Simulation summary

compound & symmetry & method & mixing energy relative to InGaAsBi and InGaAsSb in the R3m structure [meV per atom] \\
\hline
In2Ga2As2BiSb & Pm & DFT-PBEsol & 1.548 \\